{"formula": "Sr2Al3", "sg": "Fdd2", "xc": "optB88-vdW", "cell volume per atom [Å^3/atom]": 28.0}
{"formula": "tetragonal ZrRuIrSi2", "sg": "#119", "case": "on the lattice of ZrRuCoSi2", "xc": "r2SCAN-L", "near-Fermi-level density of states (DOS, window half-width ≈ 0.2 eV) [states/eV per atom]": 0.453}